Computed values

At the DFT (PBEsol) level, GeSiO4 in C2221 (remark: doubtful: it includes the strain energy of another functional's geometry) shows a formation energy of -2.27 eV/atom. According to DFT (PBEsol), Hf3ZrO8 in P-42m has a formation energy of -3.62 eV/atom. According to MACE-MPA-0 (machine-learned potential), Ti3GeN4O2 in P1 has a formation energy of -1.56 eV/atom. At the PET-OMAD-S+D3(BJ) (machine-learned potential) level, a freestanding sheet of GaInSeTe in Cm (1L nanosheet) shows a formation energy of -0.11 eV/atom. According to DFT (PBEsol), FeB-type TiSi in Pnma has a formation energy of -0.85 eV/atom. When it is measured, the formation enthalpy is -159 kJ/mol. According to DFT (PBEsol), Al2GaIn5As8 in Pm has a formation energy of -0.25 eV/atom. According to vdW-DF-cx, Li2BiSbO6 in R3 has a formation energy of -1.45 eV/atom. According to MACE-MPA-0 (machine-learned potential), NiPt2Ti3Ge3 in I-4m2 has a formation energy of -0.77 eV/atom. At the r2SCAN meta-GGA level, α-cristobalite SiO2 in P41212 (remark: doubtful: it includes the strain energy of another functional's geometry) shows a formation energy of -3.04 eV/atom. As measured, SiO2 (P41212) has a formation enthalpy of -908.35 kJ/mol, or -3.1381 eV/atom (α cristobalite, 298 K). At the PET-OMat-S (machine-learned potential) level, a sheet of Hf3ZrSn4Te16 shows a formation energy of -0.46 eV/atom. According to DFT (PBEsol), a sheet of Sc2SeTeS has a formation energy of -1.51 eV/atom. According to r2SCAN meta-GGA, Cu5Co4Si3 in P-43m (remark: doubtful: it includes the strain energy of another functional's geometry) has a formation energy of 0.28 eV/atom. According to AM05, Zr2SrBaO6 in I-42m (remark: doubtful: it includes the strain energy of another functional's geometry) has a formation energy of -3.41 eV/atom. According to DFT (PBE), Mo2CaSrO8 in I-4 has a formation energy of -2.55 eV/atom. According to DFT (PBEsol), Pb2CGe in R3m has a formation energy of 0.42 eV/atom. According to DFT (PBEsol), InGaAsSb in R3m has a formation energy of -0.10 eV/atom. At the r2SCAN meta-GGA level, Ti2NbVSi8 in Pmm2 shows a formation energy of -0.43 eV/atom. At the PET-OMat-S+D3(BJ) (machine-learned potential) level, a freestanding sheet of Mo3SSe4Te in Cm (1L nanosheet) shows a formation energy of -0.55 eV/atom. According to vdW-DF-cx, GaBNSb in Pmn21 (remark: doubtful: it includes the strain energy of another functional's geometry) has a formation energy of -0.07 eV/atom. According to DFT (PBE), CaGe2O5 in P-1 has a formation energy of -2.08 eV/atom. At the AM05 level, Sn2Ag in I4/mmm (remark: doubtful: it includes the strain energy of another functional's geometry) shows a formation energy of 0.00 eV/atom. At the DFT-LDA level, Sc3YO6 in R3 (remark: doubtful: it includes the strain energy of another functional's geometry) shows a formation energy of -3.85 eV/atom. According to r2SCAN meta-GGA, chalcopyrite InAgSe2 in I-42d has a formation energy of -0.53 eV/atom. Experiment gives it a formation enthalpy of -241.8 kJ/mol. According to DFT (PBEsol), Hg2SSe in Pmc21 has a formation energy of -0.18 eV/atom.